Calculated properties

At the r²SCAN level, a neutral Sc vacancy (site 1 of 3) in Sc5NO5 (C2/m) (33-atom cell) shows a mean outward displacement of first-shell atoms from the defect site of 0.153 angstrom and a largest host-atom relaxation distance of 0.209 angstrom.
At the r2SCAN+rVV10 level, the neutral selenium vacancy (VSe) (site 7 of 8) in triclinic MoWNb<sub>2</sub>Se<sub>8</sub> (No. 1) (supercell size: 24 atoms) shows a mean outward displacement of first-shell atoms from the defect site of -0.110 angstrom and a largest host-atom relaxation distance of 0.135 angstrom.
At the r²SCAN level, a neutral Cs-site vacancy in cesium zinc sulfide Cs₂ZnS₂ (Ibam, No. 72) (30-atom cell) shows a mean outward displacement of first-shell atoms from the defect site of -0.048 angstrom and a largest host-atom relaxation distance of 0.322 angstrom.
According to r²SCAN, a neutral hafnium-on-indium antisite defect (HfIn) (next to 4 Hf, 4 In and 4 Sc) in tetragonal In<sub>3</sub>HfSc<sub>2</sub> (No. 123) (supercell size: 24 atoms) has a mean outward displacement of first-shell atoms from the defect site of -0.012 angstrom and a largest host-atom relaxation distance of 0.032 angstrom.
At the r²SCAN level, the neutral lead vacancy (VPb) in hexagonal PbKP (No. 186) (supercell size: 24 atoms) shows a mean outward displacement of first-shell atoms from the defect site of 0.012 angstrom and a largest host-atom relaxation distance of 0.114 angstrom.
According to r²SCAN, a neutral antimony-on-niobium antisite defect (SbNb) (11-fold site) in tetragonal Nb<sub>5</sub>Ge<sub>2</sub>Sb (No. 140) (supercell size: 32 atoms) has a mean outward displacement of first-shell atoms from the defect site of 0.036 angstrom and a largest host-atom relaxation distance of 0.253 angstrom.
According to r²SCAN, a neutral N vacancy (site 2 of 2) in Zr3N2 (R3m) (35-atom cell) has a mean outward displacement of first-shell atoms from the defect site of 0.059 angstrom and a largest host-atom relaxation distance of 0.082 angstrom.
At the r²SCAN level, a neutral arsenic-on-aluminum antisite defect (AsAl) (site 1 of 4) in orthorhombic Al<sub>7</sub>GaAs<sub>8</sub> (No. 38) (supercell size: 64 atoms) shows a mean outward displacement of first-shell atoms from the defect site of 0.147 angstrom and a largest host-atom relaxation distance of 0.158 angstrom.
At the HSE level, a neutral zinc-on-magnesium antisite defect (ZnMg) in orthorhombic Zn<sub>3</sub>MgO<sub>4</sub> (No. 65) (supercell size: 32 atoms) shows a mean outward displacement of first-shell atoms from the defect site of 0.024 angstrom and a largest host-atom relaxation distance of 0.025 angstrom.
At the r²SCAN level, a neutral Al-site vacancy in BiAl₂SbO₈ (Cmmm, No. 65) (24-atom cell) shows a mean outward displacement of first-shell atoms from the defect site of 0.126 angstrom and a largest host-atom relaxation distance of 0.243 angstrom.
According to r²SCAN, the neutral titanium vacancy (VTi) in tetragonal CuRh<sub>9</sub>Ti<sub>2</sub> (No. 123) (supercell size: 48 atoms) has a mean outward displacement of first-shell atoms from the defect site of -0.032 angstrom and a largest host-atom relaxation distance of 0.071 angstrom.
According to r²SCAN, a neutral aluminum-on-scandium antisite defect (AlSc) in monoclinic AlScLu<sub>2</sub>O<sub>6</sub> (No. 12) (supercell size: 40 atoms) has a mean outward displacement of first-shell atoms from the defect site of -0.131 angstrom and a largest host-atom relaxation distance of 0.167 angstrom.
According to r2SCAN+rVV10, a neutral Te vacancy (site 2 of 4) in NbW3Se4Te4 (Pm) (24-atom cell) has a mean outward displacement of first-shell atoms from the defect site of -0.110 angstrom and a largest host-atom relaxation distance of 0.161 angstrom.
At the r²SCAN level, the neutral sulfur vacancy (VS) (site 1 of 7) in triclinic Bi<sub>2</sub>Pb<sub>3</sub>S<sub>6</sub> (No. 2) (supercell size: 44 atoms) shows a mean outward displacement of first-shell atoms from the defect site of -0.106 angstrom and a largest host-atom relaxation distance of 0.160 angstrom.
At the r²SCAN level, a neutral Rh-on-Al antisite in Ti2RhPtCu2Al2 (P-4m2) (32-atom cell) shows a mean outward displacement of first-shell atoms from the defect site of 0.105 angstrom and a largest host-atom relaxation distance of 0.248 angstrom.
According to HSE, the neutral molybdenum vacancy (VMo) in a sheet of MnTeMoO<sub>6</sub> (supercell size: 36 atoms) (remark: doubtful: the result may have an error that comes from the set-up or the analysis) has a mean outward displacement of first-shell atoms from the defect site of 0.080 angstrom and a largest host-atom relaxation distance of 0.983 angstrom.
At the GGA-PBEsol level, the neutral yttrium vacancy (VY) (next to 12 Co, 3 Mg and 1 Y) in rhombohedral Co<sub>8</sub>Y<sub>3</sub>Mg (No. 160) (supercell size: 36 atoms) shows a mean outward displacement of first-shell atoms from the defect site of -0.084 angstrom and a largest host-atom relaxation distance of 0.554 angstrom.
According to r²SCAN, a neutral silver-on-tin antisite defect (AgSn) (site 5 of 5) in trigonal Sn<sub>5</sub>Cu<sub>2</sub>AgAu<sub>4</sub> (No. 156) (supercell size: 36 atoms) has a mean outward displacement of first-shell atoms from the defect site of 0.004 angstrom and a largest host-atom relaxation distance of 0.111 angstrom.
At the r²SCAN level, the neutral platinum vacancy (VPt) (13-fold site) in trigonal Pt<sub>8</sub>CaSrB<sub>2</sub> (No. 162) (supercell size: 36 atoms) shows a mean outward displacement of first-shell atoms from the defect site of -0.019 angstrom and a largest host-atom relaxation distance of 0.175 angstrom.
According to GGA-PBEsol, the neutral aluminum vacancy (VAl) (site 1 of 5) in orthorhombic Al<sub>5</sub>GaN<sub>6</sub> (No. 38) (supercell size: 48 atoms) has a mean outward displacement of first-shell atoms from the defect site of 0.101 angstrom and a largest host-atom relaxation distance of 0.310 angstrom.
At the r²SCAN level, the neutral nickel vacancy (VNi) in trigonal Al<sub>9</sub>Cu<sub>2</sub>Ni<sub>2</sub>Pt<sub>2</sub> (No. 164) (supercell size: 45 atoms) shows a mean outward displacement of first-shell atoms from the defect site of 0.002 angstrom and a largest host-atom relaxation distance of 0.144 angstrom.
At the HSE level, a neutral Se vacancy (site 2 of 3) in Pb4Sn3S4Se3 (Cm) (42-atom cell) shows a mean outward displacement of first-shell atoms from the defect site of -0.177 angstrom and a largest host-atom relaxation distance of 0.458 angstrom.
At the r²SCAN level, the neutral sulfur vacancy (VS) (site 2 of 3) in rhombohedral Sn<sub>3</sub>TiS<sub>7</sub>Se (No. 160) (supercell size: 24 atoms) shows a mean outward displacement of first-shell atoms from the defect site of 0.172 angstrom and a largest host-atom relaxation distance of 0.506 angstrom.
According to GGA-PBEsol, the neutral indium vacancy (VIn) (site 2 of 4) in monoclinic In<sub>5</sub>CuSe<sub>8</sub> (No. 5) (supercell size: 28 atoms) has a mean outward displacement of first-shell atoms from the defect site of -0.250 angstrom and a largest host-atom relaxation distance of 0.534 angstrom.
At the r²SCAN level, the neutral copper vacancy (VCu) in cubic Cu<sub>3</sub>Ba<sub>4</sub>O<sub>6</sub>Se (No. 229) (supercell size: 28 atoms) shows a mean outward displacement of first-shell atoms from the defect site of 0.166 angstrom and a largest host-atom relaxation distance of 0.166 angstrom.
According to GGA-PBEsol, the neutral platinum vacancy (VPt) (site 2 of 4) in monoclinic Pt<sub>4</sub>S<sub>2</sub>Se<sub>3</sub>Te<sub>3</sub> (No. 6) (supercell size: 24 atoms) has a mean outward displacement of first-shell atoms from the defect site of 0.082 angstrom and a largest host-atom relaxation distance of 0.253 angstrom.
At the r²SCAN level, a neutral Al vacancy in Sc5AlN6 (Pmmm) (48-atom cell) shows a mean outward displacement of first-shell atoms from the defect site of 0.207 angstrom and a largest host-atom relaxation distance of 0.273 angstrom.
At the GGA-PBEsol level, the neutral silicon vacancy (VSi) in cubic Fe<sub>13</sub>Si<sub>3</sub> (No. 221) (supercell size: 32 atoms) shows a mean outward displacement of first-shell atoms from the defect site of -0.089 angstrom and a largest host-atom relaxation distance of 0.090 angstrom.
According to GGA-PBEsol, a neutral molybdenum-on-iron antisite defect (MoFe) (site 2 of 4) in trigonal Fe<sub>8</sub>RuMo<sub>3</sub> (No. 156) (supercell size: 36 atoms) has a mean outward displacement of first-shell atoms from the defect site of 0.066 angstrom and a largest host-atom relaxation distance of 0.088 angstrom.
At the r²SCAN level, a neutral zinc-on-nickel antisite defect (ZnNi) in monoclinic Zn<sub>8</sub>Ni<sub>4</sub>Y (No. 12) (supercell size: 26 atoms) shows a mean outward displacement of first-shell atoms from the defect site of 0.048 angstrom and a largest host-atom relaxation distance of 0.092 angstrom.
At the r²SCAN level, a neutral Ir-on-Ru antisite in MgRuIrGe (F-43m) (32-atom cell) shows a mean outward displacement of first-shell atoms from the defect site of 0.023 angstrom and a largest host-atom relaxation distance of 0.037 angstrom.
According to r²SCAN, the neutral nitrogen vacancy (VN) (next to 2 Al) in monoclinic Al<sub>3</sub>In<sub>2</sub>N<sub>5</sub> (No. 5) (supercell size: 30 atoms) (remark: doubtful: the result may have an error that comes from the set-up or the analysis) has a mean outward displacement of first-shell atoms from the defect site of 0.134 angstrom.